Simulation summary

r²SCAN gives CsIn5S8 (space group C2/m, #12) (300 K) a lattice thermal conductivity of 0.73 W/(m K), an isotopically pure lattice thermal conductivity of 0.74 W/(m K), a lattice thermal conductivity in 100 nm grains of 0.69 W/(m K), a lattice thermal diffusivity of 0.46 mm²/s, an isochoric heat capacity of 1.58 MJ/(m³ K) and a heat capacity weighted anharmonic linewidth percent of frequency of 7.2.